First-principles data

InAl2B2As5 (space group Cm, No. 8), Cd_Al center (site 2 of 2), 1/6 substitution by r2SCAN meta-GGA => energy of substitution 1.6 eV
Mg2AuSn (space group P4/mmm, No. 123), Ag_Au center, 1/8 substitution by DFT (PBEsol) => energy of substitution 0.7 eV
Mg4LaCu (space group P-62m), Sn substituting for Mg (next to 2 Cu, 2 La and 8 Mg), 1 in 24 by DFT (PBEsol) (remark: doubtful) => energy of substitution -1.3 eV
Sn3Te4 (space group R-3m, No. 166), As_Sn center (site 2 of 2), 1/12 substitution by PET-OMAD-S (machine-learned potential) (remark: doubtful: it includes the strain energy of another functional's geometry) => energy of substitution 0.5 eV
Ti2AlC MAX phase, Co_Ti center, 1/16 substitution by r2SCAN meta-GGA => energy of substitution 2.7 eV
Ga3AlAs4 (space group P21), Ge substituting for Ga (site 3 of 3), 1 in 12 by r2SCAN meta-GGA => energy of substitution 1.2 eV
ordered MgSe0.5Te0.5 (space group R3m, No. 160), Cl_Se center, 1/16 substitution by optPBE-vdW (remark: doubtful: it includes the strain energy of another functional's geometry) => energy of substitution 1.0 eV
Zr3Ti5N8 (space group F222), C substituting for N (site 2 of 5), 1 in 16 by TM (remark: doubtful: it includes the strain energy of another functional's geometry) => energy of substitution 1.5 eV
In2Al2BAs5 (space group R3m), Pb substituting for In (site 2 of 2), 1 in 8 by r²SCAN+rVV10 => energy of substitution 1.5 eV
ordered SnSi1.5Ge1.5C (space group C2, No. 5), Ga_Sn center, 1/6 substitution by DFT-LDA => energy of substitution -0.2 eV
ordered Zr0.5Ti0.5Se0.5Te1.5 (space group Pm, No. 6), Al_Ti center, 1/4 substitution by r²SCAN+D3(BJ) => energy of substitution 1.7 eV
Ni5GaBi (space group P4/mmm, No. 123), In_Bi center, 1/4 substitution by r2SCAN meta-GGA => energy of substitution -0.3 eV